amorphous indium gallium zinc oxide with an atomic ratio of In:Ga:Zn = 2:3:1, O atom (bonded to 2 In and 1 Ga; 2.53 Å from the defect) at interstitial H (charge +1; as a hydroxyl; nearest metals Ga at 2.4 Å, Ga at 2.5 Å, In at 2.7 Å, Ga at 2.9 Å and Ga at 3.0 Å) by r²SCAN (remark: such values missed their lab check; a learned potential made the glass) → ¹⁷O QCC (C_Q) 4.36 MHz, quadrupole asymmetry parameter η 0.17
quartz (silicon(IV) oxide) (P3221), complex formed by an Al atom occupying a Si lattice site and a Hf atom occupying a Si lattice site (AlSi–HfSi), charge 0, spin 1/2, about C1 symmetry, nucleus: O with 1 Al at 1.79 Å and 1 Hf at 2.01 Å, with the most spin by r2SCAN on HSE06 geometries (remark: HSE06, which gave the structure, may spread the hole too far; in a test radical the isotropic part was over 25% off the all-electron value) → ¹⁷O hyperfine coupling (Axx + Ayy + Azz)/3 -74.2 MHz, anisotropic ¹⁷O hyperfine coupling constant b (A∥ = a + 2b) -90.2 MHz
a single Ti adatom on Rh(111) under 1.5% of biaxial tension by transition-state theory on RPBE with PBEsol's prefactor (remark: not checked against measurements) → Γ_hop per path in the easiest direction at 25 °C 4.2e+07 s⁻¹, Γ_hop per path in the easiest direction at 100 °C 4e+08 s⁻¹, Γ_hop per path in the easiest direction at 250 °C 5.1e+09 s⁻¹, Γ_hop per path in the easiest direction at 400 °C 2.1e+10 s⁻¹
amorphous In-Ga-Zn oxide (In:Ga:Zn = 1:3:2), O atom (bonded to 2 In and 1 Ga; 2.23 Å from the defect) at an O vacancy (charge +2; the missing O was bonded to 2 Ga; nearest metals Ga at 1.6 Å, Ga at 2.7 Å, Zn at 2.8 Å, Ga at 3.1 Å and In at 3.5 Å) by r²SCAN (remark: such values missed their lab check; a learned potential made the glass; includes a lasting rearrangement of the glass) → ¹⁷O QCC (C_Q) 5.12 MHz, quadrupole asymmetry parameter η 0.68
the aqueous cleavage of the Si-N bond of Si(OPO(OH)2)(OH)2-NHSiH3 (a cluster model of nitride in phosphoric acid) by HO2⁻ (keeping its O-O bond), 3 further explicit waters, etchant at 1 mol/L, associative path by PBE0-D3(BJ)/SMD//B3LYP-D4 (remark: this method missed its lab check; ωB97M-V's Si-N barriers are far below those from measured etch rates) → Gibbs free energy barrier at 25 °C (largest rise from the reactants or any preceding minimum) 57.7 kJ mol⁻¹, log10 of the reaction rate per bond in 1/s from the Eyring equation at 25 °C with 1 M etchant 2.7
cluster of 6 palladium atoms on the otherwise adsorbate-free (110) face of rutile TiO2, unreacted with the surface by r2SCAN+rVV10 (remark: this method missed its lab check; depends on the slab's thickness) → energy of the non-flat (heaped or upright) geometry referenced to the flat-lying geometry -0.59 eV
amorphous Ga-Zn-O with Ga:Zn = 5:1, Ga atom (bonded to 4 O; 3.59 Å from the defect) at an O vacancy holding two H (charge 0; as two H on metals; the missing O was bonded to 3 Ga; nearest metals Ga at 1.7 Å, Ga at 1.9 Å, Ga at 2.1 Å, Zn at 2.9 Å and Ga at 3.0 Å) by HSE06 on r2SCAN geometries (remark: such values missed their lab check; a learned potential made the glass) → ⁷¹Ga C_Q 24.0 MHz
Cl-terminated Ge(100)-(2×1), one Cl per dimer atom, etch step Br(g) → Br (on the site's own Ge), with none of the surface's bonds parted (the first reaction of Br• near the Ge-Ge dimer bond of (*Ge)2(*GeCl)GeCl), 1.28 nm² cell by rev-vdW-DF2//r2SCAN+rVV10 (remark: r2SCAN+rVV10 missed its lab check on barriers; a barrierless path may exist; another bond may react more easily; its electronic state is in doubt; semilocal DFT tends to lower or remove radicals' barriers; the etchant has already bound at the start; the saddle covers only part of the step; the saddle may be that of another motion) → reverse activation energy 0.06 eV